DFT results

| compound | symmetry | method | result | experimental value |
|---|---|---|---|---|
| UTa4Si3 | C2/m | GGA-PBE | enthalpy of formation -0.51 eV atom⁻¹ | - |
| NaAuF<sub>2</sub> | R-3m | HSE | theoretical E<sub>g</sub>^dir 4.47 eV; ρ<sub>calc</sub> 6.71 g/cc; E<sub>compound</sub> − E<sub>competing</sub> phases 47 meV/atom | - |
| Cu3InI6 | P-31m | r²SCAN+rVV10 | enthalpy of formation -0.35 eV atom⁻¹ | - |
| LiTaN2 | R-3m | r²SCAN+rVV10 | magnetic moment 0.00 μB per atom | - |
| MnTiN<sub>2</sub> | P3m1 | r²SCAN | E(lowest collinear) − E(noncollinear) 36.6 meV per magnetic atom; stabilisation energy of non-collinear magnetic order at fixed crystal structure 53.7 meV per magnetic atom; energy gain of noncoplanar order over the lowest coplanar or collinear state 0.0 meV per magnetic atom; stabilisation energy of the lowest-energy order found (collinear or non-collinear) with respect to the candidate's own magnetic order 36.6 meV per magnetic atom; ∠(S<sub>i</sub>, S<sub>j</sub>) for the closest spins that are neither parallel nor antiparallel 120 deg; net moment per magnetic atom from an unconstrained noncollinear calculation 0.00 μ_B | - |
| EuGaF<sub>5</sub> | P2<sub>1</sub> | r²SCAN+rVV10 | enthalpy of formation -3.47 eV atom⁻¹ | - |
| LiCaGaN2 | P21/c | r²SCAN | enthalpy of formation -0.87 eV atom⁻¹ | - |
| BaSe2 | C2/c | GGA-PBE | ρ<sub>calc</sub> 4.82 g/cc; E<sub>compound</sub> − E<sub>competing</sub> phases -16 meV/atom; crystal binding energy relative to isolated atoms 3.79 eV atom⁻¹ | density 4.94 g/cm³ (ThC2 type, X-ray diffraction) |
| NaLiMn<sub>3</sub>As<sub>3</sub> | R3m | r²SCAN | ρ<sub>calc</sub> 4.30 g/cc; crystal binding energy relative to isolated atoms 3.18 eV atom⁻¹; DOS at E<sub>F</sub> 0.23 per eV per atom | - |
| Zr<sub>2</sub>Ti<sub>3</sub>GaSn<sub>3</sub> | P6<sub>3</sub>/mcm | r²SCAN | theoretical E<sub>g</sub> 0.00 eV | - |
| Ti<sub>4</sub>Be<sub>3</sub>Si<sub>3</sub> | Amm2 | r²SCAN | ρ<sub>calc</sub> 3.80 g/cc; crystal binding energy relative to isolated atoms 4.98 eV atom⁻¹; DOS at E<sub>F</sub> 0.41 per eV per atom | - |
| Cs3Mn2F6 | I4/mmm | r²SCAN+U | volume 19.9 Å3/atom | - |